First-principles data

[PET-MAD-S 1.6 (machine-learned potential)] Al4 P3 Sb1 [P-43m]: shear modulus (Hill average) = 40.75 GPa, Young's modulus (Hill average) = 102.0 GPa, elastic constant C11 = 105.2 GPa, elastic constant C12 = 50.13 GPa, elastic constant C44 = 53.01 GPa, Poisson's ratio (Hill average) = 0.252
[PET-OMat-S (machine-learned potential)] C3 Mo2 Ta1 [P-6m2], under uniaxial strain of +1.6% in the [0001] direction: volume = 10.9 Å³ per atom
[PBEsol] O2 Pb1 Se1 Zr1 [P4/mmm], external pressure of 10 GPa: change in volume = -7.692 %
[PBE] Ga3AsSb2 [Imm2], -0.8% uniaxial strain along [100]: volume = 27.7 Å³ per atom
[GFN1-xTB (tight binding)] Si1 Sn1 [Pmma], -3% [010] uniaxial strain, lateral dimensions fixed: energy relative to the unstrained cell = 8.545 meV/atom, uniaxial stress, positive in tension = -3.380 GPa
[SevenNet-l3i5 (machine-learned potential)] As1 Cu1 Mn1 [Pmm2], under biaxial strain of -0.5% in the (001) plane: energy relative to the unstrained cell = 0.235 meV/atom, mean in-plane stress, positive in tension = -0.538 GPa
[MACE-MPA-0 (machine-learned potential)] Cd1 O4 Zn3 [Cm]: formation energy = -1.44 eV per atom
[r2SCAN] Hf3 P8 Si3 [Imm2]: formation energy = -0.38 eV per atom
[WC] GaP (gallium phosphide), nanosheet: computed smallest direct gap = 1.960 eV
[LDA] NbMoS2Se2 [P-6m2], +3% biaxial strain in the (0001) plane, other dimensions held: density of states within about 0.2 eV of the Fermi level = 0.528 states/eV per atom
[PBEsol] Co3 Fe4 Rh1 [P4/mmm], under biaxial strain of -3.6% in the (001) plane: lattice constant a = 3.869 Å, lattice constant c = 6.057 Å, density = 9.212 g/cm³, mean distance to the nearest neighbour = 2.436 Å, shortest distance from Co to its first shell of neighbours = 2.415 Å, longest distance from Co to its first shell of neighbours = 2.500 Å
[SevenNet-0 (machine-learned potential)] CsCl-type TaMo (remark: without LO-TO splitting): highest zone-center phonon frequency = 124 cm⁻¹